{"compound": "Au15AgIn4", "space_group": "No. 123", "system": "neutral In vacancy defect (Vac_In) (site 2 of 2), 40-atom cell", "method": "DFT-r2SCAN", "density of states within about 0.4 eV of the Fermi level [states/eV per atom]": 0.319}
{"compound": "Co2PdPt", "space_group": "No. 2", "method": "EAM (force field)", "bulk modulus [GPa]": 219}